First-principles data

| Compound | System | Method | Remark | Result |
|---|---|---|---|---|
| interstitial H near the interface of amorphous Al2O3 on monolayer WSe2 | 3.3 Å into the amorphous Al2O3 from interface 2, bonded to 1 O at charge +1, bonded to 2 Al at charge -1 | HSE06+D3(BJ) | one site in one model | net spin magnetic moment in charge state +1 0.00 μ_B; shortest bond length of the H atom, to O, charge state +1 0.991 Å; IAO partial charge on H (charge state +1) 0.37 e |
| interstitial H near the interface of pseudomorphic Ge on Si(001) | d = 4.1 Å into Si from interface 1, 2-fold Si coordination for q = +1, 1-fold for q = -1 | hybrid DFT (HSE06) | one site in one model; its depth differs with its charge | net spin magnetic moment in charge state +1 0.00 μ_B; shortest bond length of the H atom, to Si, charge state +1 1.582 Å; IAO partial charge on H (charge state +1) -0.14 e |